{"compound": "the intermediate in the aqueous cleavage of the Ge-Si bond of GeH2(SiH3)-SiH3 (a cluster model of SiGe) by OH⁻", "system": "1 further explicit water, etchant at 1 mol/L, direct path with no adduct; at this point: with the bond broken and a new group on the center", "method": "ωB97M-V/SMD//B3LYP-D4", "Wiberg index of the scissile Ge–Si bond to the leaving group": 0.03, "intrinsic atomic orbital (IAO) charge on the Ge center [e]": 0.63, "q_IAO(leaving Si) [e]": -0.29, "WBI(Ge–O, new bond)": 0.73}
{"compound": "first intermediate in the dissolution of SiGe in water, hydrolysing the Ge-Si bond of the cluster model Ge(SiH3)(OH)2-SiH3", "system": "4 further explicit waters, in pure water, associative path; at this point: adduct", "method": "ωB97M-V/SMD//B3LYP-D4", "Wiberg index of the scissile Ge–Si bond to the leaving group": 0.93, "intrinsic atomic orbital (IAO) charge on the Ge center [e]": 0.85, "q_IAO(leaving Si) [e]": 0.40}
{"compound": "the transition state in the aqueous cleavage of the Ge-Si bond of GeH2(OH)-SiH3 (a cluster model of SiGe) by HF2⁻ with NH4⁺", "system": "3 further explicit waters, etchant at 1 mol/L, its parts already together, direct path with no adduct; at this point: Ge-F forms, Ge-Si breaks and H transfer", "method": "ωB97M-V/SMD//B3LYP-D4", "Wiberg index of the scissile Ge–Si bond to the leaving group": 0.26, "intrinsic atomic orbital (IAO) charge on the Ge center [e]": 1.13, "q_IAO(leaving Si) [e]": -0.07, "bond order (Wiberg) of the nascent Ge–F bond": 0.50}
{"compound": "first transition state in the aqueous cleavage of the Ge-Si bond of Ge(OH)2-Si on an edge of a ten-atom cage cut from silicon and capped with H, as on a (100) face, with Si elsewhere (a cluster model of SiGe) by OH⁻", "system": "3 further explicit waters, etchant at 1 mol/L, associative path; at this point: Ge-O forms", "method": "ωB97M-V/SMD//B3LYP-D4", "Wiberg index of the scissile Ge–Si bond to the leaving group": 0.93, "intrinsic atomic orbital (IAO) charge on the Ge center [e]": 0.90, "q_IAO(leaving Si) [e]": 0.04, "bond order (Wiberg) of the nascent Ge–O bond": 0.08}